At the DFT-HSE06 level, Ag3Zr4 (100) in I4/mmm (6.7 Å thick film) (remark: doubtful: it includes the strain energy of another functional's geometry) shows a surface energy of 1.71 J/m². According to SevenNet-l3i5 (machine-learned potential), Mg3O4Zn (100) in Imm2 (8.7 Å thick film) has a surface energy of 1.10 J/m². According to SOGGA, GaO4Ta (001) in C2/m (19.1 Å thick film) has a surface energy of 0.54 J/m². At the DFT-PBEsol level, C2Ge5Si3 (010) in Imm2 (7.3 Å thick film) shows a surface energy of 0.91 J/m². At the DFT-r2SCAN level, MgS2 (001) in Pa-3 (9.1 Å thick film) shows a surface energy of 0.49 J/m². According to DFT-r2SCAN, Mg5Pt2 (001) in C2/c (11.2 Å thick film) has a surface energy of 1.32 J/m². According to GAM, Ba4Br4Ge (001) in C2/m (10.0 Å thick film) (remark: doubtful: it includes the strain energy of another functional's geometry) has a surface energy of 0.11 J/m². According to DFT-r2SCAN, AsCuSe2 (100) in Pna21 (7.6 Å thick film) has a surface energy of 0.14 J/m². At the PET-OMat-S (machine-learned potential) level, the (010) surface of MoInO4 in Cmmm (10.2 Å film) shows a surface energy of 0.58 J/m². At the r2SCAN+rVV10 level, Cu2Ga7Sr3 (100) in C2/m (13.7 Å thick film) (remark: doubtful) shows a surface energy of 0.92 J/m². At the DFT-r2SCAN level, Al3NiPtRu (110) in P4mm (8.6 Å thick film) shows a surface energy of 1.71 J/m². According to PET-OMat-S (machine-learned potential), CrMn2Ni (110) in P4/mmm (4.1 Å thick film) has a surface energy of 2.00 J/m². According to DFT-PBEsol, AgAu2Zn (110) in P4/mmm (4.2 Å thick film) has a surface energy of 1.03 J/m². According to r2SCAN+SOC, PScSr (100) in P4/nmm (10.4 Å thick film) has a surface energy of 0.85 J/m². According to DFT-HSE06, La2MgY (100) in C2/m (10.5 Å thick film) (remark: doubtful: it includes the strain energy of another functional's geometry) has a surface energy of 0.81 J/m². According to DFT-PBEsol, the (10-11) surface of Ir2Cu3 in R-3m (9.2 Å film) has a surface energy of 2.50 J/m².